hexagonal GaTe (0001) surface [P6_3/mmc], Te termination above Ga
functional: r2SCAN+rVV10
outer atoms move out from slab middle (Te): 0.00 Å

hexagonal Zr6MnTe2 (10-10) surface [P-62m], Zr termination above Te
functional: r²SCAN
outer atoms move out from slab middle (Zr): -0.37 Å